At the PBEsol level, Ba2SrAs2 (P-3m1) (+1.5% biaxial strain in the (0001) plane, other dimensions held) shows a lowest optical phonon at the zone centre (negative if imaginary) of 69.65 cm⁻¹.
According to r2SCAN+D3(BJ), KRbCdFCl3 (Imm2, orthorhombic) (remark: doubtful: the cell and its end members may not have kept one structure) has an energy of mixing from Rb2CdFCl3 and K2CdFCl3 in the Immm structure of 0.553 meV/atom.
According to rVV10, NbTe2 (R3m, rhombohedral) has a lowest optical phonon at the zone centre (negative if imaginary) of 92.44 cm⁻¹.
At the PBEsol level, CaRuCoAs2 (I-4m2, tetragonal) shows a bulk modulus of 67 GPa.
At the PBEsol level, ordered RbAu3Se1.5S0.5 (Cm, monoclinic) shows a transverse speed of sound in a polycrystal of 0.913 km/s and an elastic Debye temperature of 100.4 K.
At the PBEsol level, ordered Cd0.6Hg0.4S0.2Se0.8 (R3m, rhombohedral) shows a volume of 27.7 Å³/atom.
At the PBEsol level, L12 Pt3Ag shows a lowest optical phonon at the zone centre (negative if imaginary) of 125.0 cm⁻¹.
According to HSE12, ScZr2Al (P4/mmm) (remark: doubtful) has a mean Fermi velocity of 3.180 10⁵ m/s.